r2SCAN gives an isolated Se solute atom in Ta2VC2 (#166) a ΔH_sol(Se on C site) of 2.73 eV, a solution energy of Se on the C site at saturation of 4.32 eV and a ΔV per Se-for-C substitution of 12.5 Å3.
r2SCAN predicts that an isolated Se solute atom in TiV2C2 (#71) has a ΔH_sol(Se on C site) of 2.26 eV, a solution energy of Se on the C site at saturation of 4.33 eV and a ΔV per Se-for-C substitution of 14.0 Å3.
r2SCAN predicts that an isolated Se solute atom in V3SiC2 (#194) has a ΔH_sol(Se on C site) of 2.39 eV, a solution energy of Se on the C site at saturation of 3.55 eV and a ΔV per Se-for-C substitution of 16.4 Å3.
r2SCAN gives an isolated Se solute atom in Zr2TaC3 (#139) a ΔH_sol(Se on C site) of 0.43 eV, a solution energy of Se on the C site at saturation of 2.91 eV and a ΔV per Se-for-C substitution of 14.6 Å3.
r2SCAN predicts that a dilute Se solute in TiTaC2 (P4/mmm) has a ΔH_sol(Se on C site) of 1.38 eV, a solution energy of Se on the C site at saturation of 2.81 eV and a ΔV per Se-for-C substitution of 13.3 Å3.
r2SCAN gives an isolated Se solute atom in HfAl4C4 (#164) a ΔH_sol(Se on C site) of -0.49 eV, a solution energy of Se on the C site at saturation of 1.02 eV and a ΔV per Se-for-C substitution of 13.0 Å3.
r2SCAN gives an isolated Se solute atom in ordered Zr0.5Ti0.5C (#166) a ΔH_sol(Se on C site) of -0.44 eV, a solution energy of Se on the C site at saturation of 2.04 eV and a ΔV per Se-for-C substitution of 14.0 Å3.